Calculated properties

Q: What does r2SCAN+rVV10 give for the band of the Si-H stretch of SiH bonded to three Si (one mode per cell) at the reacting site after the step N-H* + SiMe3(NMe2) → N-SiMe3* + HNMe2 on (2×1)-reconstructed Si(100) surface with each dimer capped by one NH2 and one H and all NH2 on the same side of the row (in-plane cell area of 1.2 nm²) (remark: the product may have lower forms)?
A: The vibrational frequency in the harmonic approximation is 2149 cm-1, the anharmonic frequency (Morse estimate) is 2069 cm-1 and the harmonic wavenumber after deuteration (H → D) is 1545 cm-1.